Formula	System	Theory	Energy relative to the R3m structure [meV/atom]
2H-silicon carbide	starting prototype: wurtzite	non-SCC DFTB (tight binding)	12.11